Simulation summary

At the PBEsol level, orthorhombic W₂Mo(110) surface [Cmme, #67] (t_film = 3.8 Å) shows a calculated band gap of 0.00 eV.
According to PBE, orthorhombic MoGeSi(100) surface [Pmn2₁, #31] (t_film = 3.4 Å) has an average nearest-neighbor distance ⟨dNN⟩ of 2.460 Å, an extent of the slab's atomic coordinates along the surface normal of 2.038 Å and a min. internuclear distance of 2.401 Å.
According to rSCAN, a (001)-oriented film of FeCo₃ (~8 Å slab cut parallel to the {111} planes of the cubic parent structure) has an average DOS within approximately ±0.2 eV of the Fermi level of 0.767 states/eV per atom, a degree of spin polarisation around EF of -64.02 % and a highest spin magnetic moment among all atomic sites of 2.958 Bohr magnetons.
At the PBEsol level, a V_S× center in Nb₂SC MAX phase (simulation box of 32 atoms) shows an avg. 1NN radial relaxation around the defect (+ outward, − inward) of 0.017 Å and a maximum host-atom displacement of 0.038 Å.
At the WC level, a two-dimensional (2D) nanosheet of Sc₂Ge₂S₅ shows an electron affinity χ of 5.19 eV.
According to LDA, orthorhombic In₂GaP₃ [Imm2, #44] has a calculated direct band gap of 0.752 eV.
At the PBE level, a neutral Hf vacancy in BaHfS3 [I4/mcm] (30-atom cell) (remark: doubtful) shows a total spin moment per cell of 0.430 Bohr magnetons and a highest spin magnetic moment among all atomic sites of 0.062 Bohr magnetons.
At the PBE level, ZrMoP [P-62m] (remark: doubtful: it includes the strain energy of another functional's geometry) shows a formation energy of -1.01 eV atom⁻¹.